Computed values

Formula  System  Theory  Remark  Result
Ru(Me-amd)2(CO)2 adsorbed on Ru(0001) precovered with 13.2 Al per nm²  1.59 nm² cell, Me-amd: N,N'-dimethylacetamidinate  rev-vdW-DF2  the search may have missed a lower arrangement of the layer  d_max(Ru-C) within the adsorbate 2.19 angstrom; d_max(C-O) within the adsorbate 1.30 angstrom
Ru(tmm)(CO)3 adsorbed on Al-terminated RuAl(100) precovered with 5.0 C2H5 per nm²  1.61 nm² cell, tmm: trimethylenemethane  rev-vdW-DF2  -  d_max(Ru-C) within the adsorbate 2.25 angstrom; intra-adsorbate C–C bond length 1.44 angstrom; internal C-O bond length of the adsorbate 1.15 angstrom